compound & system & method & remark & transition level above valence band of monoclinic HfO2 (+2/+1) [eV] & transition level above valence band of monoclinic HfO2 (+1/0) [eV] \\
\hline
an O vacancy with added 2 H near the interface of monoclinic HfO2(001) on amorphous SiO2 & 0.7 Å into the monoclinic HfO2 from interface 1 & HSE06 & one site in one model; a metastable level; this method missed its lab check & 4.98 & 2.48 \\